At the DFT-r2SCAN level, S on C's site at the C core of the 90° Shockley partial in SiC (F-43m) (Burgers vector 1/6⟨112⟩, line along ⟨110⟩, glide plane (111), core structure: glide set, with the double-period reconstruction, one defect per 12.3 Å of line) (remark: not checked against measurements) shows an ε(+2/+1) − E_VBM,bulk at the core of 0.73 eV and an ε(+1/0) − E_VBM,bulk at the core of 1.52 eV.
According to DFT-r2SCAN, substitutional Mn on the In site at the In-core 90° Shockley partial in InP (F-43m) (Burgers vector 1/6⟨112⟩, line along ⟨110⟩, glide plane (111), core structure: glide set, with the double-period reconstruction, one defect per 16.7 Å of line) (remark: not checked against measurements; includes the potential of a charged line, which depends on the cell) has an ε(+1/0) − E_VBM,bulk at the core of 0.84 eV.
At the DFT-r2SCAN level, substitutional S on the Sb site at the Sb-core 90° Shockley partial in GaSb (F-43m) (Burgers vector 1/6⟨112⟩, line along ⟨110⟩, glide plane (111), core structure: glide set, with the double-period reconstruction, one defect per 17.3 Å of line) (remark: not checked against measurements; includes the potential of a charged line, which depends on the cell) shows an ε(-1/-2) − E_VBM,bulk at the core of 0.27 eV and an ε(-2/-3) − E_VBM,bulk at the core of 0.30 eV.
At the DFT-r2SCAN level, Ge interstitial at the perfect screw (0°) dislocation in Si (Fd-3m) (Burgers vector 1/2⟨110⟩, line along ⟨110⟩, core structure: glide set, reconstructed with a double period, one defect per 15.4 Å of line) (remark: not checked against measurements) shows an ε(0/-1) − E_VBM,bulk at the core of 0.52 eV and a (+2/0) transition level above the bulk valence band maximum for the defect in bulk material of 0.42 eV.